Ba2InO3F in P4/nmm, (100) surface, 8.3 Å film by r2SCAN => ionization potential (IP) 4.35 eV
BaVAsO6 in P312, (11-20) surface, film thickness 7.5 Å by SCAN => ionization potential (IP) 7.31 eV
SrCu2Se2 in P-3m1, (11-20) surface, film thickness 8.2 Å by r²SCAN+D3(BJ) => ionization potential (IP) 3.74 eV
FrNa2AsS4 in I-42m, (100) surface, film thickness 3.6 Å by PBEsol => ionization potential (IP) 5.40 eV
Hg5SeTe4 in Cm, (010) surface, film thickness 6.8 Å by PBEsol+D3 => ionization potential (IP) 5.03 eV
BaGaSbF in P4/nmm, (101) surface, film thickness 8.3 Å by HSE06 => ionization potential (IP) 4.06 eV
Ge3Se2Te in P21/m, (010) surface, film thickness 6.1 Å by HISS => ionization potential (IP) 5.08 eV
AlCl3 in R-3, ultrathin sheet, number of layers: 2 by r²SCAN+rVV10 => ionization potential (IP) 8.27 eV
PtTeCl2 in P-1, ultrathin sheet, 1 monolayer by r2SCAN => ionization potential (IP) 7.13 eV
Si2Se, neutral Si-on-Se antisite (Si(Se)) in a sheet, calculated in a cell of 24 atoms by HSE12s => ionization potential (IP) 5.53 eV
BeHg3Te4 in I-42m, (100) surface, film thickness 15.7 Å by LAK (remark: doubtful: the cells may differ in a second way, such as a distortion that only some of them made, so their differences needn't come from the stated change) => ionization potential (IP) 5.12 eV
AuGeP2 in I-42d, (110) surface, film thickness 7.8 Å by r²SCAN+SOC => ionization potential (IP) 5.26 eV
Nb3TeCl7 in P-3m1, ultrathin sheet, number of layers: 2 by r²SCAN+rVV10 => ionization potential (IP) 5.39 eV
Cd4S3Te in Cm, (010) surface, film thickness 8.5 Å by vdW-DF3-opt1 => ionization potential (IP) 5.92 eV
Sn2GeSi in Ama2, (100) surface, d_slab = 8.5 Å, hydrogen termination by optB88-vdW => ionization potential (IP) 4.76 eV
InAl3As2Sb2 in P3m1, (11-20) surface, 4.2 Å film by PBEsol => ionization potential (IP) 5.42 eV
Mg2BN2Br in C2/c, (001) surface, 12.2 Å film by HSE06 => ionization potential (IP) 6.63 eV
MgPb6S7 in C2/m, (001) surface, 9.1 Å film by r2SCAN => ionization potential (IP) 4.77 eV
AuAlS2 in R-3m, (11-20) surface, film thickness 12.3 Å by TASK => ionization potential (IP) 6.12 eV
InGaS2 in P21/m, (100) surface, film thickness 12.7 Å by r²SCAN+D3(BJ)-ATM => ionization potential (IP) 5.26 eV
Ge2AlTaO6 in R3, sheet, 1 layer by r²SCAN+rVV10 => ionization potential (IP) 6.19 eV
BaCu2Se2 in P-3m1, (11-20) surface, film thickness 10.4 Å by r2SCAN => ionization potential (IP) 3.36 eV
ThNAt in P4/nmm, ultrathin sheet, number of layers: 2 by HSE06+D3(BJ) => ionization potential (IP) 6.12 eV
Al2SbBi, slab cut parallel to the (110) plane, ~9 Å thick, outermost Bi replaced by As by LDA => ionization potential (IP) 5.04 eV
Ba2SiO4 in P21/m, (010) surface, film thickness 8.5 Å by HSE12s => ionization potential (IP) 6.47 eV
SrAl2TiO6 in C2/c, (010) surface, film thickness 11.0 Å by TM => ionization potential (IP) 6.50 eV
ZrF4 in Ccce, ultrathin sheet, 1 monolayer by r²SCAN+D3(BJ) => ionization potential (IP) 10.35 eV
Cs2MgSnTe4 in I-42m, (100) surface, film thickness 13.6 Å by HSE06 => ionization potential (IP) 5.83 eV
CsAlSe2 in Ama2, (110) surface, film thickness 13.8 Å by r²SCAN+D4 => ionization potential (IP) 5.16 eV
Rb2AgPS4 in P-1, (001) surface, film thickness 10.1 Å by mBEEF => ionization potential (IP) 4.39 eV
AgHg2AlS4 in I-42m, (100) surface, film thickness 11.5 Å by PBEsol => ionization potential (IP) 6.35 eV
CaInO2Cl in C2/m, (100) surface, 5.4 Å film by r2SCAN => ionization potential (IP) 6.90 eV